Calculated properties

Within PBEsol, Ag2ZnPbSe4 (space group I-42m) (at 3 GPa) is found to have a V/N of 25.1 A^3/atom.
RhBaPO₆ (space group P312, No. 149) was studied in optPBE-vdW, where its V/N equals 13.8 A^3/atom.